DFT results

Crystal & Space group & Theory & Volume per atom [Å³ per atom] \\
\hline
GaAl3N2P2 & P3m1 & r²SCAN & 15.3 \\